First-principles data

Ga3In5Ba2 [P-4m2, No. 115], neutral Ga vacancy (4-fold site), 30-atom cell, from the pure elements / r2SCAN / E_form 0.54 eV
AgRuZrSc [P4mm, No. 99], neutral Zr vacancy, 32-atom cell, from the pure elements / r2SCAN / E_form 1.79 eV